Simulation summary

Formula & Case & Functional & Result \\
\hline
wurtzite Al0.67Sc0.33N with Ca on 18.8% of the cation sites and compensating vacancies on 6.25% of the N sites & stress-free, one quasi-random Al23Sc16Ca9N45 cell & r2SCAN+rVV10 & effective coordination number of Al 3.8; mean bond length of Al 1.909 Å; effective coordination number of Sc 4.1; mean bond length of Sc 2.115 Å; effective coordination number of Ca 3.8; mean bond length of Ca 2.326 Å \\
non-polar orthorhombic (Pbcn) HfO2 with Al on 12.5% of the cation sites and compensating vacancies on 3.12% of the O sites, with the dopants filling adjacent cation planes in turn, normal to the polar phase's a axis & stress-free, Hf28Al4O62 cell & r2SCAN+rVV10 & effective coordination number of Al 4.7; mean bond length of Al 1.866 Å; effective coordination number of Hf 5.8; mean bond length of Hf 2.077 Å; effective coordination number of O 2.8; mean bond length of O 2.046 Å \\
wurtzite AlN & (0001) film at -3% biaxial strain & r2SCAN+rVV10 & effective coordination number of Al 4.0; mean bond length of Al 1.860 Å; effective coordination number of N 4.0; mean bond length of N 1.860 Å \\
Al,Ce-codoped m-HfO$_2$ (P21/c), 6.25% Al and 3.12% Ce per cation site, compensating V_O on 1.56% of O sites & zero pressure, one Hf$_{29}$Al$_2$CeO$_{63}$ SQS & r2SCAN+rVV10 & effective coordination number of Al 5.2; mean bond length of Al 1.931 Å; effective coordination number of Hf 6.6; mean bond length of Hf 2.121 Å; effective coordination number of Ce 6.5; mean bond length of Ce 2.248 Å \\